Simulation summary

At the r²SCAN molecular dynamics level, one impact of a neutral 25 eV Ar atom on Si(100)(2×1) with every dimer capped by OH on one atom and H on the other, the OH groups all on the same side of the row (normal incidence (θ = 0°), target point 0.1 Å from the highest Si atom, passing 0.97 Å from H 2.0 Å above the top and 0.73 Å from O 1.5 Å above the top, slab held at 0 K, depth below the uppermost host atom (negative values above it)) (remark: the total energy wasn't well conserved; one trajectory, not a mean) shows a kinetic energy of the substrate at t = 1.2 fs of 0.00 eV, a kinetic energy of the substrate at t = 7.1 fs of 0.00 eV, a kinetic energy of the substrate at t = 13 fs of 0.07 eV, a kinetic energy of the substrate at t = 20.3 fs of 2.98 eV, a kinetic energy of the substrate at t = 21.4 fs of 4.09 eV and a kinetic energy of the substrate at t = 29.2 fs of 13.28 eV. At the PBEsol on HSE06 geometries level, O-site C next to Al-site Ga in alpha-Al₂O₃ [R-3c] (charge +3, spin 1/2, about C1 symmetry, nucleus: Ga with 5 O at 1.91 to 2.05 Å and 1 C at 2.12 Å, part of the defect, 2.12 Å from the atom with the most spin) shows a C_Q(⁶⁹Ga) of 18.7 MHz and a spin density integrated over the atom's Voronoi cell of 0.037 electrons. At the HSE06 hybrid DFT level, S on O's site next to a vacancy of O in α-quartz SiO2 [P3221] (charge +1, spin 1/2, about C1 symmetry, nucleus: Si with 4 O at 1.58 to 1.81 Å, part of the defect, 4.5 Å from the atom with the most spin) (remark: this charge is never the stable one; the isotropic part lacks core polarization) shows a ²⁹Si principal hyperfine coupling constant (smallest in magnitude) of 0.25 MHz, a ²⁹Si principal hyperfine coupling constant (intermediate in magnitude) of 0.26 MHz and a ²⁹Si HF tensor principal value A_ii (largest in magnitude) of -0.40 MHz. According to rev-vdW-DF2//r²SCAN+rVV10, the reaction Cu(NH3)* + Cl* → Cu vacancy + CuCl(NH3)(g) at a top Cu atom (originally bonded to 3 Cl) on CuCl (110) surface (1.60 nm² slab cell) (remark: not checked against measurements; the whole slab distorted, so it may not be the real surface) has an energy required for desorption of the etch product of 1.54 eV. At the optB88-vdW//rev-vdW-DF2 level, Ni(iPr-dad)2 adsorbed on Al/Ni-terminated NiAl(110) precovered with 8.5 H per nm² (1.64 nm² cell, iPr-dad: 1,4-diisopropyl-1,4-diazabutadiene) (remark: the same calculation in rev-vdW-DF2 missed its lab check on clean surfaces) shows a ΔE_ads (negative for stable adsorption) of -1.28 eV and an adsorption energy relative to that on the clean surface (positive = destabilized) of 0.10 eV. At the DD-PBE0 on HSE06 geometries level, B-site Be next to the N vacancy in h-BN (at the measured lattice, charge +1, spin 1/2, about Cs symmetry, nucleus: Be with 3 N at 1.56 to 1.92 Å, part of the defect, 3.0 Å from the atom with the most spin) (remark: this charge is never the stable one) shows an isotropic ⁹Be HFCC a_iso of 0.97 MHz, a dipolar hyperfine coupling constant T of ⁹Be (A∥ = a_iso + 2T) of -0.82 MHz and a spin density integrated over the atom's Voronoi cell of 0.059 electrons. According to RPBE, Ru occupying Al sites at a symmetric tilt boundary in CsCl-type RuAl (Σ = 5, boundary plane (210), tilt axis [001]) (with 0.84 solute atoms per square nanometre) (remark: not checked against measurements) has a most-stable-site segregation energy, bulk RuAl same-site reference, negative when bound of -0.65 eV. At the r2SCAN meta-GGA level, C-site B in 4H-SiC [P6₃mc] (C(k) site, total magnetization 1 μ_B (q = 0) and 0 μ_B (q = -1)) (remark: the carrier changes its orbital on the way; from an extrapolated curve; such barriers missed their lab check, and real ones can be far lower) shows a ΔE_b for hole capture, q = -1 (classical, from potential energy curves along the configuration coordinate) of 0.01 eV and a nonradiative hole capture barrier in the Marcus approximation, charge state -1 before capture of 0.00 eV. According to HISS, a N3≡Ga• dangling bond near the SiO₂/Al₀.₂₅Ga₀.₇₅N polar-face interfaces (0.6 Å into the Al0.25Ga0.75N from interface 1, the metal face, (0001), of Al0.25Ga0.75N against SiO2, total charge 0, reaction: Ga-F + H2O → Ga-OH + HF) (remark: one path at one site in one model; more than one step, with one saddle converged; not checked against measurements) has an energy barrier from the initial state to the transition state of 1.41 eV. According to r²SCAN+rVV10, calcium- and silicon-codoped wurtzite AlN, with 16.7% and 16.7% of cation sites occupied, respectively ((0001) film, equibiaxial strain -2%, one SQS realization (Al₃₂Ca₈Si₈N₄₈), lowest unconstrained path found for polarization switching in 48 f.u.) has a volume per cation site (TS) of 22.13 Å3, an axial ratio c/a of the saddle-point configuration of 1.688 and a theoretical band gap (at the transition state) of 2.73 eV. At the RPBE on r²SCAN geometries level, vacancy-mediated Ge diffusion in cubic NbC [Fm-3m] (substituting for Nb, as a complex with a vacant Nb site) (remark: not checked against measurements; the ideal crystal is unstable in this method) shows a binding energy of the solute–vacancy pair (positive values mean binding) of -0.04 eV. According to rev-vdW-DF2, the band of the antisymmetric Rh-O stretch of O bonded to three Rh (2 modes per cell) at the reacting site after the step OMe* → O* + CH3* (earlier: OMe is adsorbed alone) on bare Rh(111) (1.0 nm² cell) (remark: not checked against measurements; the product may have lower forms) has an integrated IR absorption intensity per cell, polarised along the surface normal of 0.0 km/mol. According to r2SCAN meta-GGA, a Zn atom (bonded to 4 O; 3.22 Å from the defect) at an O vacancy (charge 0; the missing O was bonded to 3 Zn; nearest metals Zn at 1.5 Å, Zn at 1.7 Å, Zn at 1.7 Å, Zn at 2.9 Å and Zn at 3.2 Å) in amorphous indium-zinc oxide (1:2 In:Zn) (remark: not checked against measurements; a learned potential made the glass; with the core hole its sign may differ) has a Zn 1s BE shift (initial state only) vs. mean Zn BE of the defect-free film of 0.24 eV and an initial-state zinc 1s core-electron binding energy minus that of the same atom without the defect of -0.06 eV. According to r2SCAN meta-GGA, an O atom (bonded to 1 In, 1 Ga and 2 Zn; 3.44 Å from the defect) at interstitial H (charge +1; as a hydroxyl; nearest metals In at 2.6 Å, Zn at 2.7 Å, In at 2.8 Å, In at 2.8 Å and Ga at 2.9 Å) in amorphous In-Ga-Zn oxide (In:Ga:Zn = 5:1:6) (remark: such values missed their lab check; a learned potential made the glass) has a ¹⁷O NMR quadrupolar coupling parameter C_Q of -1.69 MHz and an asymmetry parameter η of the electric field gradient tensor of 0.62. According to RPBE on rescaled r²SCAN geometries, a suspended 0.87 nm diameter [111]-oriented nanowire of cubic OsSi [Pm-3m] (periodic Os₁₂Si₁₂ cell of 24 atoms, current parallel to the wire, at 300 K) (remark: not checked against measurements) has a G_ball of 7.39 G₀, an area-normalized ballistic conductance of 0.937 ×10¹⁵ S/m², a ballistic conductance per unit area normalised by its bulk value of 1.89 and a relative conductivity σ/σ_bulk (constant-τ approximation, same τ for both) of 0.688. According to r2SCAN meta-GGA, an O atom (bonded to 2 In and 1 Ga; 3.06 Å from the defect) at interstitial H (charge +1; as a hydroxyl; nearest metals Ga at 2.5 Å, In at 2.7 Å, In at 2.8 Å, Ga at 3.1 Å and In at 3.1 Å) in amorphous In-Ga oxide (In:Ga = 2:1) (remark: such values missed their lab check; a learned potential made the glass; includes a lasting rearrangement of the glass) has a ¹⁷O NMR quadrupolar coupling parameter C_Q of 4.59 MHz and an asymmetry parameter η of the electric field gradient tensor of 0.75. According to CCSD(T)//ωB97X-D3(BJ), the gas-phase oxygen transfer Ir(CH2CHCH2)(CO)2 + N2O → IrO(CH2CHCH2)(CO)2 + N2 (remark: the same calculation in ωB97M-V missed its lab check on activation energies; a far lower saddle may exist; its basis overbinds saddles with such heavy atoms, so the barrier is probably too low) has a relative enthalpy ΔH of the singlet TS in step 1 of 2 at 298 K (separated reactants as zero) of 161.1 kJ mol⁻¹. At the r²SCAN+rVV10//rev-vdW-DF2 level, the reaction Sc(Me-amd)Cp2* → Sc(cyclo[CCHCHCHCH])(Me-amd)(Cp)* + H* on Al/Sc-terminated Al3Sc(111) precovered with 2.5 CH3CH(CH2)CH3 per nm² (2.03 nm² cell, Me-amd: N,N'-dimethylacetamidinate) (remark: the same calculation in rev-vdW-DF2 missed its lab check on clean surfaces' barriers) shows a forward activation barrier from the adsorbed reactant of 1.41 eV. At the dielectric-dependent range-separated hybrid r²SCAN level, freestanding 1T-SnS₂ monolayer with one Al adatom (remark: the adatom has sunk in, nearly as a split interstitial; such values missed their lab check) shows a (2+/+) CTL above the VBM of 0.72 eV, a (2+/+) CTL below the CBM of 2.87 eV and a vacuum-referenced (+2/+1) charge transition level of -7.31 eV. According to r2SCAN meta-GGA, Al on Zr's site next to Al on Zr's site in monoclinic ZrO2 [P21/c] (in its lowest form at each charge) (remark: not checked against measurements) has a lowest principal elastic dipole moment at charge 0 (positive sign: defect expands the lattice) of -28.9 eV, an intermediate eigenvalue of the elastic dipole tensor in charge state 0 (positive for lattice expansion) of -13.2 eV and a largest eigenvalue of the defect force-dipole tensor at charge 0 (positive when the defect expands the lattice) of -1.3 eV. According to HSE06 on r²SCAN geometries, an O atom (bonded to 3 Ga at 1.84 to 1.94 Å) in amorphous-phase Ga₂O₃ (pristine, quenched model 6) (remark: such values missed their lab check; a learned potential made the glass) has a ¹⁷O NMR quadrupolar coupling parameter C_Q of 3.79 MHz. According to r²SCAN+rVV10, a polar Pca2_1 Hf₀.₅Zr₀.₅O₂(111) slab between the (0001) faces of two ruthenium electrodes shorted together (6 cation planes thick, ordered alloy, hcp Ru strained to fit the film, abrupt single-domain model, polarization counted from cubic fluorite, with Al in place of the metal of the electrode's first plane at its top interface, polarized toward the top interface, at the interface that the polarization points away from) (remark: not checked against measurements) has an out-of-plane separation Δz between the film's outermost cations and the electrode's terminating plane of 2.87 Å, a first-layer buckling of the electrode of 0.15 Å, an electrode Bader charge (half nearest the interface) of 1.17 e/nm², a mean QTAIM charge of the outermost O atoms in the film of -1.25 e and a greatest out-of-plane protrusion of the film's O atoms past its interfacial cation layer of 0.95 Å. According to r²SCAN+rVV10//rev-vdW-DF2, the reaction SiH4* → SiH3* + H* on Mo(321) precovered with 6.3 I per nm² (1.11 nm² cell) (remark: the same calculation in rev-vdW-DF2 missed its lab check on clean surfaces' barriers; an adsorbed state may be short-lived; it may split as it lands) has a forward activation barrier from the adsorbed reactant of 0.02 eV. At the PBEsol on HSE06 geometries level, La-site Zr next to the O vacancy in hexagonal La₂O₃ [P-3m1] (charge 0, spin 1/2, on the O site with 4 La at a mean 2.39 Å, about Cs symmetry, nucleus: Zr with 4 O at 2.06 to 2.24 Å, part of the defect and with the most spin) (remark: this charge is never the stable one) shows a spin density integrated over the atom's Voronoi cell of 0.153 electrons.